conversion of the ring species cyclo[C(CH)CHCHCHCH]* to cyclo[C(C)CHCHCHCH]* with release of H* onto Rh(211) was studied in RPBE//rev-vdW-DF2, where its activation barrier from the adsorbed reactant equals 0.24 eV.

Within rev-vdW-DF2, the reaction MoCp(CO)2* → MoCp(CO)* + CO* on Mo(321) (remark: this method missed its lab check; the saddle has no imaginary mode on a rigid slab) is found to have an activation barrier from the adsorbed reactant of 0.22 eV.

direct dissociation of CH* to adsorbed C and adsorbed H over Cu(111) was studied in optB88-vdW//rev-vdW-DF2 (remark: the same calculation in rev-vdW-DF2 missed its lab check), where its activation barrier from the adsorbed reactant equals 1.94 eV.

the reaction Mo(NH3)* → Mo* + NH3* on Mo/N-terminated β-Mo2N(001) was studied in RPBE//rev-vdW-DF2, where its activation barrier from the adsorbed reactant equals 0.92 eV.

the reaction Al(CH2CHCH2)(N(CH3)2)2* → Al(CH2CHCH2)(N(CH3)2)* + N(CH3)2* on Al/Co-terminated CoAl(110) was studied in rev-vdW-DF2 (remark: this method missed its lab check; the program warned about an electronic state), where its activation barrier from the adsorbed reactant equals 0.56 eV.

SiH$_3$I(a) → SiH$_3$(a) + I(a) on Ti$_5$Si$_3$(0001)-Si/Ti was studied in rev-vdW-DF2 (remark: this method missed its lab check; the program warned about an electronic state; an adsorbate has partly split; it probably has a faster way to split), where its activation barrier from the adsorbed reactant equals 0.44 eV.

Within optB88-vdW//rev-vdW-DF2, the reaction P2* → 2 P* on Al-terminated θ-CuAl2(001) (remark: the same calculation in rev-vdW-DF2 missed its lab check; the surface itself rearranges) is found to have an activation barrier from the adsorbed reactant of 0.30 eV.

TiHCl$_3$* dissociation to TiCl$_3$* + H* on the (110) face of the γ phase of TiAl, Al-terminated was studied in RPBE//rev-vdW-DF2, where its activation barrier from the adsorbed reactant equals 0.59 eV.

Within optB88-vdW//rev-vdW-DF2, the surface step from the adsorbed cyclopentadienyl ring to the CHCHCHCHCH adsorbate on tungsten (110) (remark: the same calculation in rev-vdW-DF2 missed its lab check) is found to have an activation barrier from the adsorbed reactant of 0.50 eV.

Within rev-vdW-DF2, the reaction SiBr2Cl* → SiBrCl* + Br* on Si-terminated ZrSi2(021) (axes c < a < b) (remark: this method missed its lab check) is found to have an activation barrier from the adsorbed reactant of 0.09 eV.

Within rev-vdW-DF2, CH3C(O)CHCCHC* dissociation to CH2C(O)CHCCHC* + H* at the (0001) surface of ruthenium (remark: this method missed its lab check) is found to have an activation barrier from the adsorbed reactant of 0.42 eV.

Hf(NH)Cl(a) → HfNCl(a) + H(a) on HfN(100)-Hf/N was studied in r2SCAN+rVV10//rev-vdW-DF2 (remark: the same calculation in rev-vdW-DF2 missed its lab check; the program warned about an electronic state; the barrier may be too low, as DFT didn't follow the whole path), where its activation barrier from the adsorbed reactant equals 1.15 eV.

OH(a) → H(a) + O(a) on the (111) face of iridium precovered with oxygen at 9.7 atoms/nm² (A = 1.03 nm²) was studied in RPBE//rev-vdW-DF2 (remark: the layer rearranges into a higher form than its reference, and a lower one may exist; the barrier may be too high, as the path starts above the reactants' lowest state; the search may have missed a lower arrangement of the layer), where its activation barrier from the adsorbed reactant equals 1.85 eV and its reverse activation barrier from the separately adsorbed products equals 0.74 eV.

Within r2SCAN+rVV10//rev-vdW-DF2, *CH$_3$CO → *CH$_3$C + *O over Pt(111) (remark: the same calculation in rev-vdW-DF2 missed its lab check) is found to have an activation barrier from the adsorbed reactant of 2.06 eV.

the reaction Ni(acac)* → Ni* + acac* on Al/Ni-terminated NiAl(110) precovered with 12.8 Al per nm² (0.94 nm² cell, acac: acetylacetonate) was studied in r2SCAN+rVV10//rev-vdW-DF2 (remark: the same calculation in rev-vdW-DF2 missed its lab check on clean surfaces' barriers; an adsorbed state may be short-lived), where its activation barrier from the adsorbed reactant equals 0.11 eV.

Within RPBE//rev-vdW-DF2, the reaction SiCl2OCH(CH3)2* → SiClOCH(CH3)2* + Cl* on Si-terminated C49-TiSi2(021) (axes a < c < b) (remark: the barrier may be too low, as DFT didn't follow the whole path) is found to have an activation barrier from the adsorbed reactant of 0.32 eV.